Calculated properties

Task: estimate the MS0 result for orthorhombic ruthenium diboride.
Answer: density of states within about 0.2 eV of the Fermi level 0.180 states/eV per atom

Task: estimate the PBEsol result for a neutral Si vacancy in ScFe4Si2 (space group P42/mnm) (28-atom cell).
Answer: mean outward shift of the defect site's first shell of neighbours -0.072 Å and largest shift of a host atom 0.158 Å

Task: estimate the MACE-MPA-0 (machine-learned potential) result for Ba$_4$Ti$_4$P$_7$N (space group I$\bar{4}$2m).
Answer: volume 24.5 Å³ per atom

Task: estimate the LDA result for the (11-20) surface of KPbBi (space group P63mc) (9.3 Å film) (remark: doubtful: it includes the strain energy of another functional's geometry).
Answer: surface energy 0.36 J/m²

Q: What does optPBE-vdW give for ZrCu$_4$Zn (space group F$\bar{4}$3m)?
A: The density of states within about 0.4 eV of the Fermi level is 0.398 states/eV per atom.

Task: estimate the r²SCAN+D3(BJ)-ATM result for neutral helium in an interstitial position in LiVF$_6$ (space group C2/m) (32-atom supercell, referenced to the pure elements).
Answer: formation energy 0.19 eV

Task: estimate the TASK result for As substituting for Te in CaGeTe2 (space group R-3m) (1 in 14).
Answer: calculated widest gap near the Fermi level 2.017 eV and calculated gap between filled and empty levels 0.000 eV

Task: estimate the r2SCAN result for a sodium atom occupying a tin lattice site in pyrite-type tin(IV) oxide (space group Pa$\bar{3}$) (1/8 substitution).
Answer: lattice constant a 5.151 Å, mean distance from the doped site to its 6 nearest neighbours 2.267 Å and change in volume per atom 2.482 %

Task: estimate the r2SCAN result for an indium atom occupying a germanium lattice site in Fe$_5$Ge$_3$ (space group P6$_3$/mcm) (1/12 substitution).
Answer: density of states within about 0.4 eV of the Fermi level 0.584 states/eV per atom, spin polarisation near the Fermi level -47.50 % and largest spin moment on one atom 3.013 μB

Task: estimate the HSE06 result for the neutral potassium self-interstitial in K$_2$CuBr$_3$ (space group Pnma) (simulation box of 48 atoms).
Answer: calculated widest gap near the Fermi level 3.447 eV and calculated gap between filled and empty levels 0.000 eV

Task: estimate the r2SCAN result for TiNiCuAl (space group Imm2).
Answer: volume 12.9 Å³ per atom

Q: What does SevenNet-l3i5 (machine-learned potential) give for the (11-20) surface of LuTeH (space group P-6m2) (9.6 Å film)?
A: The surface energy is 0.66 J/m².

Q: What does r2SCAN give for the FeCo$_3$Pd$_2$(11$\bar{2}$0) surface (space group P3m1) (3.9 Å thick)?
A: The work function is 4.58 eV.

Task: estimate the HSE12s result for a neutral Tl vacancy in Tl2SeI4 (space group I4/mmm) (28-atom cell).
Answer: calculated widest gap near the Fermi level 1.859 eV, net spin moment of the cell 1 μB and largest spin moment on one atom 0.067 μB

Task: estimate the r²SCAN+SOC result for a mercury atom occupying a gallium lattice site (site 3 of 3) in YCu$_6$Ga$_6$ (space group C2/m) (1/12 substitution).
Answer: density of states within about 0.4 eV of the Fermi level 0.249 states/eV per atom

Task: estimate the rMS-RPBEl result for the K$_2$CdSbH(010) surface (space group P2$_1$/m) (9.6 Å thick).
Answer: ionization energy 3.23 eV

Task: estimate the PBEsol result for the ordered In$_{0.8}$Ga$_{0.2}$As$_{0.6}$Sb$_{0.4}$(010) surface (space group Cm) (8.7 Å thick).
Answer: electron affinity 3.90 eV

Q: What does PBEsol give for a slab model of the (110) surface of Cr$_4$Al (approximately 9 Å thick, {310} in cubic notation)?
A: The lattice constant a is 2.857 Å, the lattice constant b is 9.034 Å, the mean distance to the nearest neighbour is 2.316 Å and the height between the outermost atoms is 8.036 Å.

Q: What does GAM give for Mn substituting for Ag in hcp Ag (space group P63/mmc) (1 in 36) (remark: doubtful: it includes the strain energy of another functional's geometry)?
A: The substitution energy is 0.20 eV.

Q: What does BEEF-vdW give for a lead atom occupying a palladium lattice site in copper palladium nitride (space group Pm$\bar{3}$m) (1/8 substitution)?
A: The density of states within about 0.4 eV of the Fermi level is 0.213 states/eV per atom.

Q: What does optPBE-vdW give for Ru substituting for Co in Nb2CoNi3 (space group P63/mmc) (1 in 6) (remark: doubtful: it includes the strain energy of another functional's geometry)?
A: The substitution energy is 0.01 eV.

Q: What does HSE06 give for the (110) surface of BaZnP (space group C2/m) (11.7 Å film)?
A: The calculated band gap is 0.60 eV.

Q: What does HSE06 give for ordered Cd$_{0.5}$Hg$_{0.5}$S (space group Cmmm)?
A: The calculated band gap is 1.03 eV.

Task: estimate the HSE06 result for a niobium atom occupying a hafnium lattice site (6-fold site) in Ti2Ni-type Hf$_2$Rh (1/16 substitution).
Answer: substitution energy 0.70 eV